Computed values

Q: What does r2SCAN+U and HSE06 give for MnV₂TeO₇ (P-1)?
A: The largest ωLO among the polar modes is 941 cm^-1.